Simulation summary

gaseous NbF4(NEtMe), name: (ethylmethylamido)tetrafluoroniobium; PBE0-D3(BJ)//ωB97X-D3(BJ) (remark: not checked against measurements); vertical ionization energy 9.80 eV; vertical electron affinity 0.69 eV; adiabatic electron affinity 1.53 eV; anion vertical detachment energy 2.10 eV
amorphous InGaZnO4, H atom (neighbours Zn at 1.68 Å (which has 3 O), In at 1.98 Å (6 O); nearest O at 2.41 and 2.74 Å) at an O vacancy with one H 4.1 Å away (charge 0; as H on metal; the missing O was bonded to 2 In, 1 Ga and 1 Zn; the metals nearest to the vacant site are In at 1.9 Å, In at 2.1 Å, Zn at 2.2 Å, Ga at 3.3 Å and Ga at 3.4 Å); DFT (r2SCAN) (remark: a learned potential made the glass; it may ionize in a larger cell; this form is never the stable one in HSE06); net s spin on the atom (in its PAW sphere) 0.004 electrons
w-aluminum nitride, B–Y complex (BAl–YAl), charge -1, spin 1/2, about Cs symmetry, nucleus: B with 3 N at 1.52 to 1.59 Å and 2 Al at 2.38 to 2.39 Å, part of the defect and with the most spin; hybrid DFT (HSE06) (remark: in a test radical the isotropic part was over 25% off the all-electron value); principal ¹¹B hyperfine value (smallest in size) 51.4 MHz; principal ¹¹B hyperfine value (middle in size) 51.8 MHz; principal ¹¹B hyperfine value (largest in size) 144 MHz; core-polarization part of the isotropic ¹¹B hyperfine coupling -41.5 MHz
dititanium nitride (space group P42/mnm), Sb diffusing interstitially; RPBE on r²SCAN geometries (remark: not checked against measurements); migration barrier (along [001]) 0.73 eV; migration barrier (in all three dimensions) 1.98 eV; solution energy at the highest saddle (against bulk Sb) 6.43 eV
gaseous Y(NHMe)3, name: tris(methylamido)yttrium; B2GP-PLYP-D3(BJ)//ωB97X-D3(BJ) (remark: not checked against measurements); vertical ionization energy 7.89 eV; adiabatic ionization energy 7.30 eV; adiabatic electron affinity 0.26 eV; anion vertical detachment energy 0.57 eV
InN(000-1) with adsorbed H, reaction InCH3(g) → InCH3* (adsorption of a growth species), three-quarters of the surface atoms H-terminated, A = 1.30 nm² per cell; r²SCAN+rVV10 (remark: not checked against measurements); adsorption energy (negative if bound) -1.49 eV
molybdenum phosphide (space group P-6m2), boron trapped by the molybdenum vacancy, B coordination: 3 P + 3 Mo; DFT (r2SCAN) (remark: not checked against measurements); binding energy of interstitial B to the vacancy (positive if they attract, without zero-point energy) 0.82 eV; binding energy of interstitial B to the vacancy (positive if they attract, with zero-point energy) 0.82 eV
Si dangling bond (three O back bonds) near the SiO2/Si(111) interface (model 2), 1.2 Å into the amorphous SiO2 from interface 1, total charge 0, reaction: Si• + H2 → Si-H + H; r²SCAN+rVV10 (remark: one path at one site in one model; the same calculation in HSE06 missed its lab check); energy of the initial state relative to the neutral dangling bond alone and H2 in the gas -0.08 eV; energy of the transition state relative to the neutral dangling bond alone and H2 in the gas 0.34 eV; energy of the final state relative to the neutral dangling bond alone and H2 in the gas 0.24 eV; reaction energy from separated reactants to separated products 0.41 eV
Si2Cl6 adsorbed on germanium (100)-(2×1) with one OH and one H on every dimer, the OH groups lined up on the same side of the row, adsorbed as the whole molecule, 0.78 per square nanometre; r²SCAN+rVV10 (remark: not checked against measurements; partly dissociated, with a bond stretched by over 18%); adsorption energy (negative if bound) -0.82 eV
one Zr atom on free-standing monolayer 1T-PtSe2 with two Se vacancies, one in each face and as close as they can be; HSE06+rVV10 on r²SCAN+rVV10 geometries (remark: not checked against measurements; may not be converged; assumes that the spin changes freely; leaving the opening costs more); barrier to pass through the sheet from where it lands 0.95 eV
α-alumina (space group R-3c), Hf–Hf complex (HfAl–HfAl), charge -1, spin 1/2, about Ci symmetry, nucleus: O with 3 Al at 1.83 to 1.97 Å and 1 Hf at 2.07 Å, 2.07 Å from the atom with the most spin, mean of 2 alike; PBEsol on HSE06 geometries; isotropic ¹⁷O hyperfine coupling a 0.11 MHz; axial ¹⁷O hyperfine coupling b (A∥ = a + 2b) -3.21 MHz; quadrupole coupling eQVzz/h of ¹⁷O 2.53 MHz; net spin on the atom (in its Voronoi cell) 0.041 electrons
m-zirconia, C–F complex (CO–FO), charge 0, spin 1/2, on the O site with 4 Zr at a mean 2.21 Å and the O site with 3 Zr at a mean 2.09 Å, about C1 symmetry, nucleus: C with 4 Zr at 2.20 to 2.27 Å, part of the defect and with the most spin; hybrid DFT (HSE06) (remark: this charge is never the stable one); principal ¹³C hyperfine value (smallest in size) -37.1 MHz; principal ¹³C hyperfine value (middle in size) -37.3 MHz; principal ¹³C hyperfine value (largest in size) 135 MHz; core-polarization part of the isotropic ¹³C hyperfine coupling -67.1 MHz
monoclinic gallium oxide, Be–Sn complex (BeGa–SnGa), charge +1, spin 1/2, on the Ga site with 4 O at a mean 1.84 Å and the Ga site with 6 O at a mean 2.00 Å, about Cs symmetry, nucleus: Be with 3 O at 1.59 to 1.67 Å, part of the defect, 1.95 Å from the atom with the most spin; r²SCAN on HSE06 geometries; isotropic ⁹Be hyperfine coupling a 2.87 MHz; axial ⁹Be hyperfine coupling b (A∥ = a + 2b) -0.92 MHz; quadrupole coupling eQVzz/h of ⁹Be 1.13 MHz; net spin on the atom (in its Voronoi cell) -0.008 electrons
Ga3AlP4 (space group P-43m), B interstitial defect (B_i), ordered alloy, under the most favorable growth conditions for the defect, Δμ_B = -0.2 eV relative to the elemental phase; r²SCAN with HSE06 band edges (remark: a lower state may be missing; not checked against measurements); formation energy with Fermi level at valence band top (charge +3) 2.75 eV; formation energy with Fermi level at valence band top (charge +2) 2.94 eV; formation energy with Fermi level at valence band top (charge +1) 3.05 eV; formation energy with Fermi level at valence band top (charge 0) 4.56 eV; formation energy with Fermi level at valence band top (charge -1) 6.14 eV; formation energy with Fermi level at valence band top (charge -2) 8.57 eV
B4 zinc oxide, Ag–Al complex (AgZn–AlZn), charge 0, C1 symmetry, local vibrational mode: the highest of 8, mainly a stretch of O-Al; DFT (r2SCAN) (remark: its lab check passed, but had no case like this); isotope shift of the harmonic wavenumber (¹⁸O in place of ¹⁶O at an O 1.75 Å from the defect's Al) -25.1 cm-1
In-Zn-O in the amorphous phase (In:Zn at. ratio 1:5), O atom (bonded to 2 In and 2 Zn; 3.89 Å from the defect) at interstitial H (charge -1; as H on metal; nearest metals Zn at 1.7 Å, Zn at 1.7 Å, Zn at 2.1 Å, Zn at 2.6 Å and In at 3.1 Å); HSE06 on r²SCAN geometries (remark: such values missed their lab check; a learned potential made the glass; usually not the lowest form at this charge); quadrupole coupling C_Q of ¹⁷O -3.38 MHz
β-phase Ga2O3 (C2/m) at a doping level of 3.2×10²¹ cm⁻³ (Ta substituting for 8.33% of the Ga atoms), periodically repeated neutral dopants, site with 6 O neighbors and point symmetry m, r2SCAN lattice constants of the pristine host, no SOC; DFT (r2SCAN) (remark: the same calculation in HSE06 missed its lab check; dopant states pin the Fermi level, so the carrier count is an estimate); optical effective mass along a (undoped host with as many electrons in rigid bands) 0.547 m_e; optical effective mass along b (undoped host with as many electrons in rigid bands) 0.519 m_e; optical effective mass normal to a and b (undoped host with as many electrons in rigid bands) 0.518 m_e
aluminum (space group Fm-3m), random substitution of aluminum by zirconium, 2.9 defects per 100 lattice sites; DFT-PBEsol; root-mean-square displacement of the atoms from their lattice sites 0.04 Å; largest principal strain against the perfect crystal at equal volume (in any cell, uncertain by up to 2 points) 0.6 %
amorphous In-Ga-Zn oxide (In:Ga:Zn = 5:1:6), O atom (bonded to 2 In and 2 Zn; 2.83 Å from the defect) at an O vacancy holding one H (charge +1; as H on metal; the missing O was bonded to 4 Zn; nearest metals Zn at 1.9 Å, Zn at 1.9 Å, Zn at 1.9 Å, Zn at 2.2 Å and Ga at 3.4 Å); LAK on r²SCAN geometries (remark: such values missed their lab check; a learned potential made the glass; the sign means little, as η is near 1); quadrupole coupling C_Q of ¹⁷O 4.06 MHz
reaction SiH4* → SiH3* + H* on Si-terminated IrSi(011) (axes b < a < c) precovered with 2.5 CH2CHCH2 per nm², 1.57 nm² surface supercell; harmonic transition-state theory on optB88-vdW//rev-vdW-DF2 (remark: the same calculation in rev-vdW-DF2 missed its lab check on clean surfaces' barriers); log10 of the forward rate constant in s⁻¹ (200 °C) 9.2; log10 of the forward rate constant in s⁻¹ (300 °C) 9.4; log10 of the forward rate constant in s⁻¹ (400 °C) 9.6; log10 of the backward rate constant in s⁻¹ (300 °C, per site at unit coverages) -3.3
hydroxylated (101) face of α-cristobalite SiO2 with 4.9 OH nm⁻² present as single silanols, band of the Hf-C stretch of CH3 bonded to Hf (mixed with the torsion of OH bonded to Si; one mode per cell) at the reacting site after the step O-H* + HfCp2Me2 → O-Hf(C5H5)2Me* + CH4, 1.6 nm² supercell; rev-vdW-DF2 (remark: such values missed their lab check in r2SCAN+rVV10; the product may have lower forms); harmonic wavenumber 462 cm-1
amorphous HfO2 with 6.7 F atoms/nm², surface Hf atom (bonded to 3 O and 3 F, and to S of the adsorbate; 2.7 Å below the adsorbate-free surface's top heavy atom) beside intact adsorbed EtSH, surface concentration Γ = 0.84 nm⁻²; r²SCAN on r²SCAN+rVV10 geometries (remark: one small patch, and a learned potential made the glass; the surface is metastable, as it has a lower form); Bader charge of Hf (ground state) 2.65 e; Bader charge of Hf (with the core hole, counting its charge) 2.77 e
4H-SiC(0001) with one OH on every top-layer Si atom, ordered monolayer of the silanetriol C11H26O4Si (O-H* + R-Si(OH)3 → O-Si(OH)2R* + H2O, R = 11-hydroxyundecyl), Γ = 3.49 molecules nm⁻², 2/cell; rev-vdW-DF2 (remark: this kind of calculation missed its lab check; on the hexagonally stacked one of this polytype's two terraces; such changes were mostly too negative; the silanes aren't cross-linked; the uncoated slab has two close forms, which differ in work function); change in work function on coating (the step in the vacuum level, with no band bending) 1.35 eV
polar orthorhombic (Pca21) ZrO2 with Sr on 6.25% of the cation sites and Nb on 12.5% of the cation sites, stress-free, one quasi-random Zr26Nb4Sr2O64 cell, single domain, axis 1 the long one and 3 along the polarization as counted from fluorite; DFT (LDA) (remark: not checked against measurements); elastic constant C11 351 GPa; elastic constant C22 366 GPa; elastic constant C33 374 GPa; elastic constant C23 134 GPa; elastic constant C13 124 GPa; elastic constant C12 148 GPa